{"formula": "YScSe2O6F2", "sg": "Pm", "case": "+1.6% biaxial strain in the (010) plane", "xc": "r²SCAN", "strain energy [meV/atom]": 3.474, "half-trace of the in-plane stress tensor (compression negative) [GPa]": 2.592}
{"formula": "Co1 Ni2 Pd1", "sg": "P4/mmm, #123", "case": "ε_biax = +2% in the (001) plane, all other strains zero", "xc": "MACE-MPA-0 (machine-learned potential)", "strain energy [meV/atom]": 12.23, "half-trace of the in-plane stress tensor (compression negative) [GPa]": 7.529}
{"formula": "ordered Hg0.4Mg0.6S0.2Se0.8", "sg": "R3m, #160", "case": "+2.4% strain along [0001], no Poisson relaxation", "xc": "r²SCAN", "strain energy [meV/atom]": 3.887, "uniaxial tensile stress (negative in compression) [GPa]": 1.968}
{"formula": "ordered Y2Hf0.5Zr1.5O7", "sg": "R-3m, #166", "case": "(0001)-plane biaxial strain: -3%", "xc": "PET-OMat-S (machine-learned potential)", "strain energy [meV/atom]": 23.89, "half-trace of the in-plane stress tensor (compression negative) [GPa]": -10.09}
{"formula": "Fe7Ni3", "sg": "C2/m", "case": "+1% uniaxial strain along [001]", "xc": "EAM (force field)", "strain energy [meV/atom]": 0.540, "uniaxial tensile stress (negative in compression) [GPa]": 1.390}
{"formula": "Cd1 Cs1 F5 Rb2", "sg": "Immm, #71", "case": "(100)-plane biaxial strain: -1.5%", "xc": "GGA-PBEsol", "strain energy [meV/atom]": 2.824, "half-trace of the in-plane stress tensor (compression negative) [GPa]": -1.219}
{"formula": "C3 Sc4", "sg": "I-43d, #220", "case": "(110)-plane biaxial strain: -2.4%", "xc": "r2SCAN-L", "strain energy [meV/atom]": 12.49, "half-trace of the in-plane stress tensor (compression negative) [GPa]": -6.032}
{"formula": "Hf1 S1 Se1", "sg": "P6_3mc, #186", "case": "uniaxial [1-100] strain of -0.75%", "xc": "rev-vdW-DF2", "strain energy [meV/atom]": 0.551, "uniaxial tensile stress (negative in compression) [GPa]": -0.926}
{"formula": "Au2 Ni3 Zn3", "sg": "P-4m2, #115", "case": "uniaxial [001] strain of +1.5%", "xc": "CHGNet 0.3.0 (machine-learned potential)", "strain energy [meV/atom]": 0.427, "uniaxial tensile stress (negative in compression) [GPa]": 0.676}
{"formula": "Ti5Al", "sg": "Cmmm", "case": "-0.8% biaxial strain in the (001) plane", "xc": "r²SCAN", "strain energy [meV/atom]": 1.377, "half-trace of the in-plane stress tensor (compression negative) [GPa]": -1.227}
{"formula": "Mn5 Si3", "sg": "P6_3/mcm, #193", "case": "(0001)-plane biaxial strain: +0.5%", "xc": "r²SCAN", "strain energy [meV/atom]": 0.770, "half-trace of the in-plane stress tensor (compression negative) [GPa]": 2.698}
{"formula": "bcc Mo", "case": "uniaxial [001] strain of +2.4%", "xc": "SG4", "remark": "doubtful", "strain energy [meV/atom]": 11.33}
{"formula": "Ga1 In1 O3", "sg": "P6_1, #169", "case": "-3% strain along [0001], no Poisson relaxation", "xc": "PET-MAD-S 1.6 (machine-learned potential)", "strain energy [meV/atom]": 5.050, "uniaxial tensile stress (negative in compression) [GPa]": -3.347}
{"formula": "IrAsTe", "sg": "Pca21", "case": "-1.5% uniaxial strain along [010]", "xc": "PET-MAD-S 1.6 (machine-learned potential)", "strain energy [meV/atom]": 3.210, "uniaxial tensile stress (negative in compression) [GPa]": -3.497}
{"formula": "Ni3Sn-type Ti3In", "case": "uniaxial [1-100] strain of -0.5%", "xc": "SevenNet-l3i5 (machine-learned potential)", "strain energy [meV/atom]": 0.060, "uniaxial tensile stress (negative in compression) [GPa]": -0.232}
{"formula": "Ag15 Cl3 P4 S16", "sg": "I-43d, #220", "case": "(110)-plane biaxial strain: -3%", "xc": "r²SCAN", "remark": "doubtful: the cells may differ in a second way, such as a distortion that only some of them made, so their differences needn't come from the stated change", "strain energy [meV/atom]": 2.465, "half-trace of the in-plane stress tensor (compression negative) [GPa]": -1.001}